Relaxed structures from a DFT study of In on Hf's site near the interface of amorphous HfO2 on amorphous InGa3Zn2O8

They can include metastable forms and reference structures, such as a clean host or a free molecule. Learned potentials proposed many of the starting structures, and made any amorphous part.

A periodic cell (Ga30Hf39In11O160Zn20, charge -1), relaxed in HSE06:
260
Lattice="11 0 0 0 11 0 0 0 25.96" pbc="T T T"
O 6.266 8.379 0.006
Ga 0.868 4.844 0.15
O 0.646 1.345 0.39
Ga 1.8 9.36 0.554
O 4.505 5.75 0.733
O 4.299 10.986 0.665
O 0.487 8.089 0.836
O 10.271 5.842 0.926
O 3.434 8.456 0.904
Zn 4.763 1.892 0.985
In 9.761 2.433 1.104
O 7.706 9.959 1.288
O 1.821 5.507 1.643
Zn 7.293 0.844 1.689
O 7.185 5.846 1.694
Zn 7.072 7.962 1.772
In 9.776 9.8 1.821
O 1.037 10.369 1.945
Ga 1.405 1.288 2.141
O 6.215 2.62 2.135
Zn 5.694 4.58 2.056
Ga 4.5 9.773 2.089
O 3.154 2.026 2.188
Ga 0.505 6.764 2.246
O 9.008 7.778 2.35
O 0.589 3.02 2.406
In 3.461 6.765 2.439
O 9.347 0.849 2.475
O 8.905 3.722 2.548
Ga 8.893 5.609 2.529
Zn 2.609 3.847 2.689
O 5.217 8.078 2.852
O 5.774 0.051 2.992
O 1.712 7.84 3.137
O 4.221 4.912 3.359
O 10.593 5.785 3.533
O 3.335 10.159 3.463
Zn 7.54 2.882 3.608
Zn 4.036 1.001 3.709
Ga 1.499 9.651 3.72
Ga 0.156 4.064 3.898
O 10.296 9.63 3.967
O 1.171 0.75 4.081
O 8.19 6.039 4.298
In 10.087 0.782 4.507
In 9.041 7.954 4.491
Ga 6.737 10.651 4.484
O 1.894 4.287 4.556
Ga 5.437 7.876 4.703
O 7.088 8.882 4.678
O 3.481 6.907 4.868
O 8.029 0.946 4.958
O 10.247 2.958 5.049
O 6.597 3.566 5.087
Ga 3.462 5.06 5.149
O 3.68 1.929 5.298
Ga 7.221 5.186 5.559
O 1.617 9.318 5.576
O 5.902 6.436 5.705
O 5.874 0.226 5.999
In 1.896 1.219 6.041
Ga 2.763 8.036 6.108
Zn 5.067 2.889 6.173
O 4.569 8.703 6.326
O 9.745 7.887 6.436
O 10.803 0.318 6.556
Zn 0.024 9.311 6.694
Ga 7.472 1.081 6.787
Ga 10.444 3.378 6.824
O 4.072 4.524 6.815
Ga 4.729 10.376 7.135
O 1.045 2.614 7.338
O 10.545 5.129 7.299
O 7.954 5.171 7.274
O 3.02 0.016 7.436
Zn 5.674 7.244 7.397
O 6.335 2.313 7.571
O 9.099 2.3 7.604
Ga 9.129 6.607 7.611
O 2.038 7.435 7.675
O 8.331 10.74 7.799
Ga 9.946 0.604 8.242
O 7.418 7.64 8.205
Zn 0.92 5.907 8.286
O 5.803 10.378 8.606
In 7.691 3.594 8.7
O 0.388 9.848 8.664
Ga 4.174 4.666 8.752
O 4.55 6.675 8.853
Ga 7.459 9.394 8.857
Ga 2.182 10.387 8.969
Zn 1.718 2.662 9.069
O 3.737 2.867 9.134
Zn 5.496 1.54 9.174
O 10.202 6.914 9.195
Ga 2.869 7.415 9.396
O 5.982 4.627 9.519
O 2.393 5.481 9.565
O 3.472 9.207 9.556
Ga 10.728 8.731 10.043
O 1.885 0.79 10.078
O 9.917 0.961 10.077
O 7.193 2.035 10.113
O 8.927 9.302 10.133
In 6.303 6.616 10.168
O 8.865 4.16 10.447
O 1.39 7.876 10.533
O 6.415 8.796 10.474
Ga 9.55 5.871 10.648
O 4.82 0.699 10.727
Ga 4.883 9.883 10.659
O 1.055 3.259 10.75
Ga 8.314 0.877 11.029
O 8.124 6.834 11.139
In 3.339 2.013 11.171
Zn 0.432 0.416 11.345
Ga 1.829 4.875 11.411
Zn 7.282 3.43 11.627
O 3.504 4.035 11.668
O 10.991 5.485 11.67
Ga 7.937 8.742 11.687
O 0.066 9.568 11.832
O 5.087 6.687 11.85
In 10.287 3.167 12.046
O 7.661 10.611 12.206
Ga 1.256 8.077 12.422
O 4.539 9.43 12.389
O 8.385 2.031 12.507
Ga 4.706 5.071 12.494
O 2.156 6.385 12.764
O 0.125 1.459 12.912
O 2.948 1.081 12.968
O 6.173 4.093 12.954
Zn 5.674 8.09 13.175
O 1.272 3.904 13.369
O 10.688 7.594 13.42
O 7.615 8.11 13.388
O 9.592 4.363 13.638
Zn 3.473 10.295 13.64
Hf 0.174 5.655 13.831
Zn 10.199 9.462 13.802
O 2.211 8.664 14.006
Hf 7.452 0.725 14.09
Hf 1.685 2.13 14.066
O 4.248 5.257 14.322
O 5.826 2.026 14.727
Zn 8.278 6.81 14.668
Hf 3.191 6.962 14.686
O 8.852 10.519 14.774
Hf 5.642 4.014 15.034
O 4.96 7.928 14.966
O 0.368 10.466 15.04
O 8.582 1.99 15.259
O 1.614 5.802 15.306
O 6.065 10.599 15.273
O 3.206 2.628 15.5
O 7.193 5.203 15.461
O 3.231 10.698 15.533
O 10.007 5.961 15.569
In 9.073 3.997 15.682
O 0.679 1.915 15.797
Hf 10.014 0.74 16.021
Hf 4.642 1.019 16.105
Hf 1.613 9.435 16.175
O 7.849 7.79 16.277
Hf 6.133 8.869 16.476
O 2.768 7.72 16.587
O 0 8.065 16.762
O 0.016 4.027 16.969
O 5.461 3.954 17.031
Hf 0.598 6.128 17.018
Hf 1.885 2.961 17.171
O 10.086 10.347 17.511
O 5.978 1.207 17.618
O 8.414 4.271 17.648
O 5.44 7.197 17.587
Hf 9.145 8.468 17.741
O 9.598 1.793 17.821
Hf 6.859 5.65 17.773
O 3.535 1.847 17.887
O 7.486 9.692 17.904
O 2.151 10.084 17.926
O 2.167 4.841 17.978
O 4.93 9.727 17.954
Hf 3.672 8.08 18.453
O 1.105 1.781 18.625
O 8.235 6.832 18.721
Hf 5.316 2.845 18.795
Hf 10.018 3.627 18.793
O 10.739 5.735 18.872
O 1.666 7.528 19.021
Hf 10.081 0.42 19.226
Hf 6.417 10.928 19.212
Hf 2.689 0.489 19.328
O 6.074 4.781 19.4
O 10.122 8.41 19.555
O 3.822 6.429 19.665
O 6.935 2.099 19.803
Hf 1.771 5.622 19.889
O 4.65 0.934 20.004
O 3.279 9.422 20.115
O 8.37 10.798 20.115
O 8.853 4.503 20.218
O 0.771 10.779 20.185
O 0.721 3.904 20.299
O 9.854 2.086 20.421
O 4.203 3.429 20.415
Hf 9.456 6.469 20.426
Hf 0.95 8.764 20.513
O 6.15 9.732 20.924
Hf 4.739 5.311 21.145
O 2.38 1.586 21.152
Hf 7.636 3.257 21.276
O 0.4 6.773 21.263
O 8.075 7.667 21.338
Hf 0.568 2.294 21.47
O 2.651 5.573 21.725
Hf 8.104 9.614 21.791
Hf 4.382 9.041 21.865
O 10.266 9.455 21.934
Hf 4.233 1.993 21.976
O 6.635 4.896 21.962
O 5.288 7.167 22.002
O 2.284 8.422 22.141
O 6.24 2.143 22.51
O 9.116 5.669 22.471
O 4.256 10.956 22.534
O 8.712 2.772 22.927
O 4.239 3.953 22.881
Hf 7.223 6.664 22.931
Hf 1.634 6.75 23.045
O 0.482 3.441 23.105
O 0.424 0.92 23.223
O 7.143 8.713 23.456
O 8.663 10.73 23.485
Hf 10.658 10.143 23.728
Hf 9.681 4.331 23.831
O 3.177 1.7 24.03
O 0.348 8.202 23.97
O 4.258 8.916 24.018
Hf 7.107 2.212 24.404
O 3.098 6.342 24.395
O 0.301 5.78 24.485
O 5.78 5.956 24.462
Hf 1.275 2.153 24.648
Hf 3.936 10.857 24.56
O 6.094 0.311 24.709
O 8.446 6.678 24.723
Hf 4.138 4.472 24.75
O 8.021 3.972 24.988
O 1.935 10.308 24.97
Hf 7.491 9.915 25.117
Hf 4.616 7.444 25.349
O 5.421 3.011 25.402
O 2.325 3.816 25.445
Hf 10.194 7.352 25.375
O 10.674 3.487 25.52
O 9.6 9.412 25.494
Zn 7.229 5.517 25.784
O 8.226 1.351 25.903

A periodic cell (Ga30Hf39In11O160Zn20, charge -1), relaxed in HSE06:
260
Lattice="11 0 0 0 11 0 0 0 25.96" pbc="T T T"
O 6.253 8.402 0.021
Ga 0.863 4.855 0.156
O 0.638 1.351 0.397
Ga 1.795 9.371 0.561
O 4.501 5.759 0.745
O 4.289 10.995 0.672
O 10.269 5.855 0.933
O 0.466 8.115 0.853
O 3.427 8.465 0.912
Zn 4.763 1.898 0.988
In 9.756 2.444 1.105
O 7.711 9.968 1.297
O 1.817 5.519 1.648
Zn 7.294 0.854 1.69
O 7.179 5.854 1.704
Zn 7.068 7.971 1.778
In 9.78 9.804 1.824
O 1.046 10.382 1.956
Ga 1.405 1.298 2.142
O 6.214 2.628 2.144
Zn 5.691 4.585 2.064
Ga 4.495 9.779 2.093
O 3.153 2.035 2.191
Ga 0.503 6.777 2.251
O 0.591 3.03 2.405
In 3.46 6.771 2.446
O 9.001 7.783 2.358
O 9.352 0.857 2.474
Ga 8.889 5.625 2.533
O 8.909 3.735 2.554
Zn 2.606 3.854 2.693
O 5.213 8.085 2.862
O 5.774 0.057 2.982
O 1.715 7.85 3.138
O 4.217 4.916 3.367
O 10.591 5.8 3.54
O 3.342 10.17 3.479
Zn 7.544 2.89 3.612
Zn 4.046 1.015 3.71
Ga 1.508 9.658 3.727
Ga 0.149 4.075 3.891
O 10.29 9.639 3.972
O 1.17 0.759 4.087
O 8.188 6.049 4.304
In 10.085 0.79 4.503
In 9.04 7.961 4.498
Ga 6.744 10.656 4.467
O 1.884 4.291 4.561
Ga 5.437 7.882 4.711
O 7.087 8.891 4.684
O 8.025 0.962 4.946
O 3.474 6.909 4.878
O 10.245 2.963 5.041
O 6.604 3.573 5.096
Ga 3.451 5.063 5.152
O 3.679 1.965 5.285
Ga 7.22 5.196 5.564
O 1.605 9.304 5.578
O 5.901 6.445 5.717
O 5.862 0.248 5.968
In 1.898 1.254 6.027
Ga 2.761 8.037 6.119
Zn 5.065 2.91 6.175
O 4.57 8.705 6.329
O 9.731 7.901 6.449
O 10.802 0.328 6.558
Zn 0.015 9.321 6.692
Ga 7.442 1.107 6.766
Ga 10.438 3.404 6.809
O 4.066 4.539 6.821
Ga 4.739 10.388 7.11
O 1.04 2.638 7.329
O 7.953 5.184 7.278
O 10.544 5.152 7.275
O 3.023 0.008 7.385
Zn 5.66 7.246 7.412
O 6.319 2.325 7.577
O 9.083 2.333 7.58
Ga 9.119 6.618 7.622
O 2.045 7.441 7.695
O 8.307 10.766 7.776
Ga 9.909 0.652 8.197
O 7.409 7.656 8.208
Zn 0.918 5.915 8.268
O 5.788 10.403 8.594
In 7.681 3.612 8.705
O 0.415 9.807 8.657
Ga 4.201 4.682 8.755
Ga 7.448 9.418 8.845
O 4.54 6.682 8.878
Ga 2.202 10.354 8.908
Zn 1.772 2.665 9.034
O 3.765 2.889 9.147
Zn 5.474 1.559 9.196
O 10.203 6.893 9.208
Ga 2.854 7.41 9.429
O 5.995 4.661 9.517
O 2.377 5.471 9.565
O 3.462 9.194 9.578
O 1.942 0.789 9.975
O 9.905 0.992 10.025
Ga 10.726 8.694 10.01
O 7.169 2.078 10.122
O 8.947 9.319 10.103
In 6.322 6.643 10.182
O 8.857 4.167 10.448
O 6.425 8.832 10.463
O 1.352 7.833 10.58
Ga 9.562 5.861 10.69
Ga 4.872 9.89 10.681
O 4.802 0.707 10.752
O 1.147 3.159 10.785
Ga 8.31 0.946 11.011
Zn 0.479 0.45 11.147
O 8.15 6.863 11.14
In 3.307 2.017 11.213
Ga 1.854 4.854 11.37
Zn 7.322 3.499 11.66
O 3.518 4.038 11.694
O 0.007 5.338 11.667
Ga 7.957 8.81 11.665
O 0.086 9.595 11.82
O 5.11 6.666 11.866
In 10.335 3.131 12.093
O 7.697 10.68 12.186
O 4.552 9.377 12.393
O 8.415 2.076 12.508
Ga 4.736 5.054 12.528
Ga 1.144 8.032 12.477
O 2.107 6.323 12.795
O 2.872 0.968 12.937
O 0.041 1.268 12.851
O 6.182 4.064 13.008
Zn 5.719 8.047 13.195
O 7.623 8.229 13.348
O 1.219 3.684 13.424
O 10.604 7.423 13.382
Zn 10.382 10.375 13.466
Zn 3.476 10.221 13.637
O 9.606 4.324 13.675
Hf 0.236 5.527 13.867
O 2.124 8.632 14.023
Hf 7.438 0.78 14.107
Hf 1.629 1.914 14.159
O 4.243 5.261 14.341
Zn 8.928 7.438 14.533
Hf 3.177 6.957 14.698
O 8.929 10.632 14.735
O 5.778 2.006 14.759
O 4.933 7.946 14.964
O 0.509 10.723 15.042
Hf 5.601 4.002 15.099
O 8.516 2.056 15.312
O 1.666 5.724 15.347
O 6.123 10.595 15.285
O 3.131 2.519 15.504
O 3.262 10.635 15.52
O 7.091 5.147 15.636
O 10.085 5.97 15.598
In 8.989 4.115 15.686
O 0.561 2.047 15.866
Hf 9.962 0.84 16.105
Hf 4.635 0.967 16.137
O 7.969 7.913 16.153
Hf 1.565 9.451 16.177
Hf 6.174 8.842 16.438
O 2.742 7.72 16.591
O 0.007 8.096 16.733
Hf 0.641 6.149 17.047
O 5.325 3.917 17.087
O 0.031 4.081 17.053
Hf 1.872 2.986 17.193
O 10.105 10.371 17.512
O 5.976 1.198 17.639
O 5.479 7.194 17.569
O 8.42 4.261 17.696
Hf 9.142 8.482 17.743
Hf 6.838 5.596 17.793
O 3.513 1.822 17.899
O 9.545 1.801 17.89
O 4.935 9.726 17.912
O 7.484 9.672 17.925
O 2.144 10.094 17.913
O 2.2 4.853 18.015
Hf 3.691 8.085 18.437
O 1.085 1.795 18.64
O 8.234 6.836 18.679
Hf 5.28 2.814 18.83
Hf 10.029 3.641 18.821
O 10.754 5.769 18.902
O 1.676 7.53 19.016
Hf 6.412 10.92 19.219
Hf 10.073 0.411 19.264
Hf 2.675 0.488 19.336
O 6.084 4.727 19.446
O 10.129 8.425 19.559
O 3.849 6.451 19.673
O 6.923 2.076 19.826
Hf 1.78 5.629 19.905
O 4.635 0.931 20.014
O 3.284 9.421 20.103
O 8.361 10.793 20.126
O 0.775 10.772 20.193
O 0.726 3.919 20.323
O 8.863 4.518 20.252
O 4.169 3.433 20.441
Hf 9.455 6.488 20.427
O 9.861 2.079 20.451
Hf 0.958 8.761 20.513
O 6.14 9.732 20.932
O 2.37 1.579 21.165
Hf 4.74 5.316 21.162
Hf 7.612 3.27 21.27
O 0.399 6.79 21.278
O 8.06 7.676 21.333
Hf 0.569 2.306 21.488
O 2.658 5.598 21.739
Hf 8.095 9.62 21.804
Hf 4.376 9.043 21.868
O 10.252 9.466 21.942
Hf 4.217 1.999 21.998
O 6.629 4.908 21.989
O 5.285 7.174 22.019
O 2.283 8.437 22.146
O 6.225 2.156 22.521
O 9.12 5.705 22.493
O 4.25 10.958 22.542
O 8.696 2.795 22.925
O 4.23 3.964 22.899
Hf 7.221 6.677 22.943
O 0.481 3.455 23.12
Hf 1.631 6.767 23.058
O 0.417 0.933 23.236
O 7.14 8.724 23.468
O 8.654 10.747 23.493
Hf 10.649 10.156 23.733
Hf 9.677 4.341 23.831
O 3.172 1.707 24.036
O 0.346 8.217 23.98
O 4.253 8.922 24.025
Hf 7.103 2.226 24.406
O 3.09 6.354 24.412
O 0.298 5.793 24.495
O 5.776 5.968 24.476
Hf 3.932 10.861 24.567
O 6.088 0.324 24.719
Hf 1.271 2.163 24.66
O 8.434 6.7 24.745
Hf 4.133 4.485 24.766
O 8.022 3.982 24.997
O 1.931 10.318 24.977
Hf 7.487 9.931 25.127
O 5.42 3.024 25.413
Hf 10.188 7.364 25.381
Hf 4.613 7.455 25.358
O 10.669 3.498 25.525
O 2.322 3.822 25.459
O 9.595 9.425 25.496
Zn 7.225 5.523 25.794
O 8.221 1.361 25.906

A periodic cell (Ga30Hf39In11O160Zn20, net moment 1 μB), relaxed in HSE06:
260
Lattice="11 0 0 0 11 0 0 0 25.96" pbc="T T T"
O 6.313 8.379 0.01
Ga 0.882 4.845 0.178
O 0.642 1.327 0.37
Ga 1.819 9.339 0.563
O 4.522 5.747 0.736
O 4.297 10.985 0.656
O 0.563 8.023 0.813
O 10.285 5.832 0.938
O 3.464 8.461 0.91
Zn 4.765 1.89 0.989
In 9.744 2.442 1.092
O 7.714 9.959 1.317
Zn 7.293 0.852 1.707
O 1.838 5.497 1.67
O 7.192 5.858 1.708
Zn 7.088 7.965 1.792
In 9.782 9.815 1.84
O 1.028 10.354 1.935
Ga 1.398 1.286 2.125
O 6.221 2.621 2.14
Zn 5.71 4.58 2.085
Ga 4.505 9.778 2.092
O 3.149 2.022 2.176
Ga 0.518 6.759 2.265
O 9.04 7.781 2.347
O 0.583 3.018 2.382
O 9.348 0.865 2.468
O 8.901 3.725 2.547
Ga 8.899 5.611 2.541
In 3.469 6.766 2.452
Zn 2.624 3.837 2.695
O 5.221 8.082 2.86
O 5.77 0.056 2.978
O 1.719 7.851 3.141
O 4.226 4.914 3.368
O 10.596 5.783 3.544
O 3.335 10.172 3.46
Zn 7.552 2.875 3.625
Zn 4.038 1.012 3.706
Ga 1.505 9.661 3.72
Ga 0.157 4.057 3.879
O 10.283 9.65 3.977
O 1.167 0.759 4.063
O 8.187 6.055 4.301
In 10.081 0.799 4.498
In 9.041 7.965 4.493
Ga 6.742 10.665 4.466
O 1.89 4.264 4.554
Ga 5.441 7.894 4.708
O 7.091 8.9 4.673
O 8.017 0.982 4.93
O 3.461 6.903 4.874
O 10.235 2.964 5.031
O 6.596 3.583 5.09
Ga 3.444 5.061 5.148
O 3.676 1.972 5.273
Ga 7.209 5.206 5.56
O 1.599 9.316 5.569
O 5.894 6.458 5.713
O 5.859 0.263 5.96
In 1.886 1.283 6.01
Ga 2.744 8.039 6.103
Zn 5.058 2.919 6.168
O 4.553 8.716 6.311
O 9.717 7.916 6.445
O 10.794 0.345 6.54
Zn 0.004 9.336 6.672
Ga 7.448 1.132 6.757
Ga 10.412 3.415 6.8
O 4.059 4.548 6.818
Ga 4.715 10.404 7.083
O 1.02 2.659 7.311
O 7.923 5.198 7.282
O 10.509 5.163 7.271
O 3.004 0.034 7.372
Zn 5.63 7.254 7.407
O 6.308 2.336 7.572
O 9.065 2.339 7.579
Ga 9.09 6.636 7.612
O 2.006 7.465 7.679
O 8.298 10.782 7.771
Ga 9.913 0.649 8.194
O 7.382 7.672 8.2
Zn 0.88 5.935 8.256
O 0.372 9.864 8.648
O 5.767 10.415 8.569
In 7.656 3.628 8.71
Ga 4.176 4.702 8.745
Ga 7.419 9.435 8.822
O 4.506 6.701 8.875
Ga 2.171 10.395 8.894
Zn 1.723 2.708 9.027
O 3.728 2.913 9.129
Zn 5.495 1.517 9.165
O 10.162 6.927 9.196
Ga 2.809 7.435 9.41
O 5.962 4.671 9.517
O 2.333 5.509 9.559
O 3.422 9.217 9.553
O 1.929 0.832 9.971
O 9.901 1.016 10.027
Ga 10.686 8.734 9.993
O 7.15 2.094 10.121
O 8.906 9.362 10.103
In 6.295 6.65 10.168
O 6.371 8.836 10.447
O 8.796 4.199 10.475
O 1.308 7.888 10.568
O 4.801 0.704 10.732
O 1.046 3.225 10.745
Ga 9.513 5.897 10.678
Ga 4.825 9.89 10.666
Ga 8.294 0.947 10.979
In 3.346 2.064 11.14
O 8.114 6.909 11.142
Zn 0.48 0.517 11.164
Ga 1.794 4.898 11.359
Ga 7.892 8.842 11.645
Zn 7.279 3.483 11.702
O 3.454 4.075 11.679
O 10.964 5.437 11.66
O 0.066 9.65 11.822
O 5.146 6.606 11.891
In 10.294 3.162 12.055
O 7.612 10.712 12.149
O 4.455 9.365 12.372
O 8.433 2.062 12.492
Ga 4.747 4.993 12.537
Ga 1.111 8.093 12.468
O 2.053 6.394 12.779
O 2.891 1.088 12.895
O 0.091 1.328 12.901
O 6.035 3.825 13.064
Zn 5.649 8.047 13.164
O 7.544 8.29 13.336
O 1.155 3.797 13.356
O 10.577 7.505 13.444
Zn 10.389 10.457 13.453
O 9.486 4.406 13.579
Zn 3.404 10.309 13.569
Hf 0.145 5.575 13.857
O 2.1 8.68 14.028
Hf 7.414 0.79 14.06
Hf 1.713 2.095 14.112
O 4.163 5.235 14.302
Zn 8.955 7.7 14.487
Hf 3.113 6.92 14.626
O 8.885 10.651 14.684
O 5.735 1.84 14.911
O 4.885 7.877 14.942
O 0.357 10.617 15.134
Hf 5.259 3.792 15.194
O 6.196 10.429 15.234
O 8.515 2.072 15.259
O 1.606 5.739 15.3
O 3.159 2.826 15.45
O 3.1 10.815 15.427
In 8.707 4.182 15.499
O 6.809 5.025 15.665
O 10.099 5.845 15.657
O 0.647 2.015 15.83
Hf 9.947 0.856 16.067
O 8.031 7.858 16.144
Hf 1.585 9.449 16.122
Hf 4.8 0.544 16.282
Hf 6.172 8.671 16.359
O 2.638 7.628 16.571
O 10.953 8.141 16.746
Hf 0.648 6.258 17.005
Hf 1.994 2.831 17.175
O 5.209 3.88 17.207
O 0.355 4.075 17.218
O 4.755 9.715 17.442
O 9.898 10.405 17.523
O 8.489 4.285 17.587
O 5.465 7.149 17.603
O 6.111 1.109 17.73
O 9.665 1.872 17.846
Hf 6.794 5.51 17.801
Hf 9.068 8.478 17.802
O 3.597 1.662 17.864
O 2.176 9.984 17.914
O 2.181 4.807 17.98
O 7.331 9.533 18.034
Hf 3.649 8.063 18.383
O 1.157 1.588 18.586
O 8.183 6.786 18.691
Hf 10.038 3.663 18.814
Hf 5.32 2.723 18.874
O 10.752 5.778 18.87
O 1.675 7.533 19.046
Hf 10.238 0.458 19.209
Hf 2.754 0.379 19.35
Hf 6.616 10.972 19.37
O 6.139 4.638 19.487
O 3.797 6.32 19.591
O 10.096 8.374 19.584
O 7.023 2.051 19.874
Hf 1.761 5.636 19.939
O 4.722 0.895 20.033
O 3.555 9.378 20.012
O 8.852 4.486 20.204
O 0.855 10.678 20.193
O 8.526 10.784 20.154
O 0.779 3.877 20.251
O 9.947 2.078 20.428
O 4.185 3.384 20.443
Hf 9.425 6.45 20.406
Hf 0.87 8.705 20.565
O 6.265 9.783 21.035
O 2.397 1.548 21.13
Hf 4.727 5.279 21.153
Hf 7.622 3.299 21.319
O 0.386 6.724 21.3
O 8.098 7.669 21.351
Hf 0.615 2.321 21.508
O 2.665 5.579 21.743
Hf 4.45 9.03 21.857
Hf 8.207 9.606 21.857
Hf 4.223 1.98 22.026
O 6.603 4.899 22.013
O 5.314 7.16 21.965
O 10.34 9.428 21.993
O 2.329 8.408 22.072
O 9.09 5.624 22.426
O 6.231 2.15 22.526
O 4.243 10.94 22.534
O 4.226 3.955 22.899
Hf 7.248 6.656 22.937
O 8.699 2.805 22.956
O 0.479 3.475 23.119
Hf 1.672 6.762 23.079
O 0.463 0.934 23.228
O 7.257 8.687 23.514
O 8.743 10.734 23.53
Hf 10.743 10.151 23.795
Hf 9.657 4.378 23.88
O 3.179 1.689 24.032
O 0.395 8.195 23.991
O 4.295 8.9 24.015
Hf 7.108 2.199 24.416
O 3.132 6.354 24.405
O 0.333 5.779 24.497
O 5.812 5.963 24.473
Hf 3.94 10.836 24.559
O 6.096 0.292 24.688
Hf 1.279 2.185 24.66
O 8.532 6.525 24.695
Hf 4.156 4.481 24.776
O 1.924 10.272 24.959
O 8.042 3.915 25.075
Hf 7.53 9.95 25.155
O 5.425 3.002 25.403
Hf 10.224 7.341 25.393
Hf 4.659 7.45 25.373
O 10.689 3.491 25.53
O 2.345 3.823 25.462
O 9.646 9.393 25.535
Zn 7.237 5.488 25.806
O 8.22 1.283 25.894
